Computed values

formula, space group, functional, volume [Å³/atom]
NiIrZn, "C2/m, no. 12", DFT-r2SCAN, 12.7
Sc4Ir3Ag, "R-3m, no. 166", DFT-r2SCAN, 17.3